crystal & symmetry & theory & remark & density of states N(E) averaged over approximately E$_F$ ± 0.4 eV [states/eV per atom] \\
\hline
Cr-Ir compound Cr$_3$Ir & Pm$\bar{3}$n & MS2 & doubtful & 1.274 \\